Computed values

Formula & Space group & Case & Functional & Remark & Result & lab value \\
\hline
SnSe$_2$ (tin diselenide) & P2$_1$/c, no. 14 & (001)-oriented surface & r²SCAN+rVV10 & - & ionization potential (IP) 6.27 eV & - \\
Ca2Al3Sn & Cm & - & DFT (r2SCAN) & - & average volume per atom 23.8 A^3/atom & - \\
In1 Sc1 Te3 & R3m, no. 160 & temperature: 300 & Boltzmann equation in PET-MAD, on a structure that the potential relaxed and DFT didn't & - & directionally averaged lattice contribution to the thermal conductivity at room temperature (MLFF + BTE) 4.49 W m-1 K-1; lattice thermal conductivity along the most conductive direction at room temperature from the Boltzmann transport equation with a machine-learned potential 6.11 W m-1 K-1; lowest directional lattice thermal conductivity at room temperature from the Boltzmann transport equation with a machine-learning interatomic potential 1.23 W m-1 K-1; κ$_L$ anisotropy (max/min) at room temperature from the phonon BTE with an ML potential 4.96; MLIP-BTE average κ$_{lat}$ at room temperature with no isotope scattering 4.56 W m-1 K-1; average phonon linewidth-to-frequency ratio at room temperature from the Boltzmann transport equation with a machine-learned interatomic potential 1.18 % & - \\
Ca2FeIrO6 & P21/c & (11-3) surface & DFT (r2SCAN) & - & surface energy 1.39 J/m2 & - \\
CaCu9Ga4 & I4/mcm & - & DFT (r2SCAN) & - & volumetric mass density 7.49 g/cm³; ΔE vs. competing phases -9 meV atom⁻¹; atomisation energy per atom 3.66 eV per atom; electronic density of states at the Fermi level N(E$_F$) 0.40 per eV per atom & - \\
Co3 Ni2 O8 & C2/m, no. 12 & - & DFT (r2SCAN) & - & net magnetic moment μ 0.00 μ_B/atom & - \\
Dy (dysprosium) & P6$_3$/mmc, no. 194 & (10$\bar{1}$1)-oriented surface & r²SCAN+rVV10 & - & surface energy 1.29 J/m2 & - \\
Pt1 Sc1 Si1 & Pnma, no. 62 & - & DFT (r2SCAN) & - & average volume per atom 16.6 A^3/atom & - \\
Bi2 Sn2 Te5 & P$\bar{3}$m1, no. 164 & - & r²SCAN+rVV10 & - & electron DOS mass 0.49 m_0; hole density-of-states effective mass 0.35 m_0; minimum CB to CB+1 separation ΔE$_{min}$ around the CBM 0.12 eV; lightest principal electron mass 0.16 m_0; electron effective mass in the heaviest direction 0.65 m_0; absolute CBM offset between spin channels 0.00 eV & - \\
Ba5 Cr5 O14 & P$\bar{3}$m1, no. 164 & - & r²SCAN+U & - & average volume per atom 14.2 A^3/atom & - \\
Ir2 Mg3 P2 & Cmcm, no. 63 & - & DFT (PBEsol) & - & phonon-limited resistivity along the most conductive direction at room temperature, including spin-orbit coupling 60.00 μΩ-cm; maximum-to-minimum directional resistivity ratio including the spin-orbit interaction 3.47; phonon contribution to the resistivity at 77 K (Ziman formula, spin-orbit effects included) 18.09 μΩ-cm; temperature coefficient of the phonon-limited resistivity at room temperature with spin-orbit coupling 0.367 % per K; Drude electron collision time at room temperature with spin-orbit effects included 12.7 fs; Drude plasma frequency ω$_p$ from PBEsol with SOC 1.90 eV & - \\
Fe7 Mn6 & R$\bar{3}$m, no. 166 & - & r²SCAN, from the optical spectrum & - & free-carrier plasma frequency ω$_p$ 2.00 eV & - \\
Ag2GaAlO4 & P-3m1 & - & DFT (r2SCAN) & - & r2SCAN-BTE phonon thermal conductivity at room temperature, maximised over all directions 27.91 W m-1 K-1; κ$_L$(isotopically pure)/κ$_L$(natural) − 1 (r2SCAN, 300 K) 1.71 % & - \\
monoclinic zinc tungstate & - & - & strained cells' levels (r²SCAN, without spin-orbit coupling) & - & deformation potential constant E$_1$ for electrons 1.0 eV & - \\
Cu2GaBS4 & I-4 & - & Boltzmann equation in r²SCAN & - & r2SCAN BTE coherent share of κ$_{lat}$ at room temperature 1.73 %; lattice thermal conductivity anisotropy ratio κ$_{max}$/κ$_{min}$ at room temperature (BTE, r2SCAN) 1.06; smallest principal value of the lattice thermal conductivity tensor at room temperature from the Boltzmann transport equation with r²SCAN 6.73 W m-1 K-1; mean phonon Γ/ω at room temperature (r2SCAN BTE) 1.94 %; r²SCAN-calculated mean κ$_{ph}$ at room temperature 6.87 W m-1 K-1 & - \\
Mg$_3$TeO$_6$ (magnesium orthotellurate) & R$\bar{3}$, no. 148 & - & r²SCAN+rVV10 & - & elastic shear modulus 78 GPa; Young's modulus 198 GPa & - \\
scheelite-type sodium perrhenate & - & - & r²SCAN+rVV10 & - & volumetric mass density 5.68 g/cm³; ΔE vs. competing phases -192 meV atom⁻¹; atomisation energy per atom 5.42 eV per atom & density 5.24 g/cm³ \\
Ba2 Cu2 S5 Zr1 & C2/m, no. 12 & - & the study of doping limits (r²SCAN, against HSE06's band edges) & - & p-type doping limit relative to the valence band maximum -0.44 eV; n-type Fermi-level limit below E$_C$ -0.42 eV & - \\
Pt1 S1 Se1 & P3m1, no. 156 & - & r²SCAN+rVV10 & - & incompressibility 49 GPa & - \\
Ge1 N2 Ti4 & Cmcm, no. 63 & - & r²SCAN+DMFT at 600 K with no U on the anions, paramagnetic, from the conductivity under 0.5 eV & - & DMFT plasma frequency from the optical conductivity below 0.5 eV 3.69 eV & - \\
CrFe2As6 & P2/m & (100) surface & DFT (r2SCAN) & - & surface energy 1.50 J/m2 & - \\
BaPd2InSn & P4/nmm & (104) surface & DFT (r2SCAN) & - & surface energy 0.77 J/m2 & - \\
Ca2 La1 O6 Ru1 & P2$_1$, no. 4 & - & DFT (r2SCAN) & - & elastic shear modulus 62 GPa; Young's modulus 161 GPa & - \\
O4 Ru1 Zn1 & P2/c, no. 13 & - & Boltzmann equation in r²SCAN & without scattering by spins & lattice thermal conductivity anisotropy κ$_{max}$/κ$_{min}$ at room temperature (r2SCAN) 2.16; lowest directional κ$_L$ at room temperature (r2SCAN) 3.49 W m-1 K-1; directionally averaged lattice thermal conductivity κ$_L$ at room temperature from the r2SCAN phonon BTE 5.10 W m-1 K-1 & - \\